When the (001) surface of Sr4Zr3TiO12 [P-1] is calculated with r2SCAN+rVV10 (remark: from the mean of two faces 1.9 eV apart; about 1.5 eV more on a face of like energy), the semi-local DFT electron affinity (EA) is 2.02 eV and the E_vac − E_VBM (semilocal DFT) is 5.16 eV.